Calculated properties

## free-standing wurtzite (P6_3mc) GaN(0001) slab with 7 cation layers, 2×2 cell, 3 OH⁻ on the positive face and 3 H⁺ on the negative face, 1 Y substituting Ga per 35 Å² cell, dopants in the middle layers
r²SCAN+rVV10 results
remark: not checked against measurements
solution energy (taking up rock-salt YN and giving off wurtzite GaN): 2.070 eV per Y

## TiB2 (space group P6/mmm), C trapped at a vacancy of Ti, C next to 3 B, host B displaced off the lattice sites, including the vacancy's formation, C taken from diamond, removed Ti referred to the pure element
r2SCAN meta-GGA results
remark: not checked against measurements
heat of solution without zero-point correction: 7.87 eV

## amorphous InGaZnO4 surface with 6.9 OH groups per nm², band of the O-H stretch of hydrogen-bonded OH bonded to Ga and In (one mode per cell) at the reacting site before the step O-ZrCl3* + H2O → O-ZrCl2(OH)* + HCl (earlier: ZrCl4 binds at O-H and loses Cl as HCl), 1.2 nm² supercell
rev-vdW-DF2 results
remark: not checked against measurements; one small patch, and a learned potential made the glass; other bonds also changed, which the equation doesn't show
out-of-plane IR intensity per cell: 9.8 km/mol

## AlAs, Va_Al-H_i pair, charge -2, atom: Al with 4 As at 2.41 to 2.49 Å, 3.9 Å from the defect
r2SCAN meta-GGA results
net Bader charge on Al in the ground state: 1.97 e
change in Al Bader charge relative to the perfect crystal: -0.02 e

## Al7BN8 (space group Cm), K on B's site, an ordered alloy
DD-RSH-CAM results
remark: not converged with the cell's size
zero-phonon energy for electron capture at a centre of charge -1: 3.83 eV
reorganisation energy λ for electron capture by a centre of charge -1: 0.99 eV
average phonon energy ⟨ħω⟩ for electron trapping at a defect of charge -1: 80 meV
lower limit on the Huang–Rhys factor for electron capture by a center of charge -1: 12.4
classical nonradiative multiphonon (NMP) barrier for electron capture in charge state -1: 2.05 eV
PL band maximum ħω_max for radiative capture of a CBM electron in charge state -1: 2.84 eV

## (101) α-cristobalite SiO2 bearing 4.9 NH2 groups per nm², etch step (*O)3Si(NH2) + HCl(g) → (*O)2SiCl(NH2) + *OH (HCl breaking the Si-O back bond), 1.63 nm² supercell
r²SCAN+rVV10 results
remark: this method missed its lab check on barriers; a higher saddle may lie on the way; the surface is metastable, as it has a lower form
transition state energy E_TS referenced to the free reactants: 1.06 eV
reverse barrier: 0.33 eV

## gas-phase formation of RuCl3I and HCl from RuCl4 and HI by protonolysis
PBE0-D3(BJ)//ωB97X-D3(BJ) results
remark: the same calculation in ωB97M-V missed its lab check on transition metals' reaction enthalpies; a ground state's spin is unsure
enthalpy of reaction at 298 K: -41.7 kJ mol⁻¹

## added fluorine atom in amorphous W64B20N16, before zero-point correction, for one supercell, atom in its lowest-energy position 2.10 Å, 2.38 Å and 2.39 Å from three nearby W atoms
RPBE on rescaled r²SCAN geometries results
remark: not checked against measurements; a cell of the glass isn't fully settled; a most stable site has a host atom moved to another place, and a lower one may have been missed; a learned potential made the glass
dissolution energy per atom from gaseous F2 at the most stable site: -1.68 eV

## gallium zinc oxide (amorphous, 1 Ga per 5 Zn), Ga atom (bonded to 5 O; to 4 O without the defect; 3.79 Å from the defect) at an O vacancy (charge 0; the missing O was bonded to 1 Ga and 3 Zn; nearest metals Zn at 1.6 Å, Ga at 1.6 Å, Zn at 2.4 Å, Zn at 2.4 Å and Ga at 3.2 Å)
r2SCAN meta-GGA results
remark: such values missed their lab check; a learned potential made the glass
NQCC C_Q for Ga-71: 7.8 MHz
quadrupole asymmetry parameter η: 0.56

## initially clean Ir(100) after adsorption of 6.8 O atoms per nm², removal of one surface atom as IrO3(g), surface unit cell of 1.18 nm²
r²SCAN+rVV10 results
remark: not checked against measurements; an upper bound
energy required for removal at the least strongly held site found, any ligands being taken from the surface: 7.33 eV

## one-electron reduction of [TiF3(OH)(H2O)2] to [TiF3(H2O)3] in water with uptake of one H⁺
PBE0-D3(BJ)/SMD//B3LYP-D4 with 12 explicit outer waters results
remark: the method's mean absolute error on like measurements is 0.19 V
E° vs SHE: 0.11 V

## InF3 (01-12) surface, reaction In* + F* + Hacnac(g) → In(acnac)* + HF(g) (acnac = 4-iminopent-2-en-2-olate) at a top In atom (originally bonded to 6 F), surface unit cell of 1.17 nm²
ωB97M-V//r²SCAN+rVV10 results
remark: not checked against measurements
ΔE of ligand uptake: -0.52 eV

## amorphous In-Ga-Zn oxide (In:Ga:Zn = 4:2:3), O atom (of a hydroxyl; neighbours Zn at 1.97 Å (which has 4 O), In at 2.11 Å (5 O); H at 0.967 Å; 0.97 Å from the defect) at interstitial H (charge +1; as a hydroxyl; nearest metals Zn at 2.5 Å, In at 2.6 Å, Ga at 2.6 Å, In at 3.3 Å and Ga at 3.4 Å), 1 eV broadening, energy scale calibrated to ZnO's measured peak
r²SCAN with a full core hole results
remark: not checked against measurements; a learned potential made the glass; includes a lasting rearrangement of the glass
maximum cross-section σ_max of the 1st of 2 O K-edge absorption peaks: 1.25 Mb
maximum cross-section σ_max of O K-edge absorption peak 2 of 2: 0.57 Mb

## bare GaAs (110) substrate, surface Ga atom (bonded to 3 As, and to N of the adsorbate; 0.1 Å below the adsorbate-free surface's top heavy atom; one of 2 alike) beside the adsorbed product of the step Ti(NMe2)4 → Ti(NMe2)3* + NMe2*, adsorption density 0.74 nm⁻²
HSE06 ΔSCF on r²SCAN+rVV10 geometries results
remark: its lab check passed, but had no case like this; the product may have lower forms
Ga 2p3/2 binding energy shift relative to the substrate peak: -0.20 eV

## Zn-substituted 3C-SiC (F-43m, 1.56% of the C sublattice, dopant concentration 7.6×10²⁰ cm⁻³), periodic charge-neutral doping, pristine r2SCAN lattice constants
r2SCAN meta-GGA results
remark: not checked against measurements
average linear lattice strain if the cell were allowed to relax: 0.381 %
(Δa/a)/N_dopant: 5.04 Å^3
calculated band gap change due to dopant-induced lattice strain alone: 0.007 eV

## ferroelectric Pca2_1 Hf0.5Zr0.5O2(001) film sandwiched between Mo-terminated MoN(0001) electrodes under short-circuit conditions, 8 cation layers thick, ordered alloy, NiAs-type MoN strained to match the film, abrupt interfaces, single domain, polarization relative to cubic fluorite
TASK on r²SCAN+rVV10 geometries results
remark: the same calculation in HSE06 missed its lab check; the electrode is strained by up to 8.1%
electron Schottky barrier height with polarization pointing away from the interface: 1.59 eV
n-type SBH (polarization into the interface): 2.61 eV
depth of the valence-band maximum below the electrode Fermi level (P away from the interface): 3.76 eV
hole Schottky barrier height with polarization pointing toward the interface: 2.74 eV

## gallium zinc oxide (amorphous, 2 Ga per 1 Zn), O atom (bonded to 2 Ga and 1 Zn; 3.93 Å from the defect) at interstitial H (charge -1; as a hydroxyl; nearest metals Ga at 2.2 Å, Ga at 2.2 Å, Zn at 2.4 Å, Ga at 2.9 Å and Ga at 3.1 Å)
r2SCAN meta-GGA results
remark: not checked against measurements; a learned potential made the glass; metals trap two of the electrons; without the cell's charged background, about 0.2 eV higher per unit of positive charge; with the core hole its sign may differ
O 1s binding energy shift in the initial-state approximation, relative to the O mean in the pristine film: 0.05 eV
ΔE_B(O 1s, initial state) with respect to the same site in the defect-free cell: 0.16 eV

## a-InGaZnO (In:Ga:Zn = 2:1:1), Zn atom (bonded to 5 O; 3.78 Å from the defect) at an O vacancy (charge 0; the missing O was bonded to 2 In, 1 Ga and 1 Zn; nearest metals Ga at 2.2 Å, Zn at 2.2 Å, In at 2.3 Å, In at 2.6 Å and In at 3.0 Å)
r2SCAN meta-GGA results
remark: not checked against measurements; a learned potential made the glass; includes a lasting rearrangement of the glass; with the core hole its sign may differ
Zn 1s binding energy shift in the initial-state approximation, relative to the Zn mean in the pristine film: 0.42 eV
ΔE_B(Zn 1s, initial state) with respect to the same site in the defect-free cell: 0.45 eV

## reaction MoH2Cp2* → MoHCp2* + H* on Mo(111)
optB88-vdW//rev-vdW-DF2 results
remark: the same calculation in rev-vdW-DF2 missed its lab check; an adsorbate's ring lies on the surface, and has nearly left its metal; it probably has a faster way to split
activation energy (E_a) relative to the adsorbed reactant state: 0.02 eV

## amorphous Ni50Ta50 with one Ta atom replaced by P, site average
r2SCAN meta-GGA results
remark: a learned potential made the glass
Q_B(P): -1.26 e
atoms-in-molecules (AIM) volume of P: 16.9 Å^3
magnetic moment of P: 0 μ_B
d_min(P–X), X = any neighbouring atom: 2.24 Å

## cubic BAs (space group F-43m), As_B-Be_B pair, charge -1, atom: Be with 4 As at 2.12 to 2.14 Å, part of the defect
r²SCAN ΔSCF results
remark: such values missed their lab check, which had only other elements; one k-point can split like atoms by about 0.3 eV
Be 1s core-level binding energy shift relative to substitutional Be on the B site in charge state -1: 0.23 eV

## first transition state in the aqueous cleavage of the Si-O bond of Si(CH3)2(OH)-OSiH3 (a cluster model of a low-k organosilicate) by two HF, 3 further explicit waters, etchant at 1 mol/L, its parts already together, associative path; at this point: Si-F forms and 4 H transfers
ωB97M-V/SMD//B3LYP-D4 results
Si(central)–O(leaving) Wiberg index: 0.75
IAO atomic charge at the Si centre: 1.69 e
leaving O atom charge (IAO): -1.00 e
Wiberg index of the developing Si···F bond: 0.14

## rutile GeO2 (space group P4_2/mnm), Sb_Ge-Va_O pair, charge +1, atom: Sb with 5 O at 2.00 to 2.11 Å, part of the defect
r2SCAN meta-GGA results
remark: the vacancy's electrons may be shared out unevenly
net Bader charge on Sb in the ground state: 2.16 e

## gas-phase dissociative ionization e⁻ + BMe3(NMe3) → BMe3 + NMe3⁺ + 2 e⁻
CCSD(T)//ωB97X-D3(BJ) results
remark: not checked against measurements
reaction threshold energy from thermochemistry at 0 K: 8.59 eV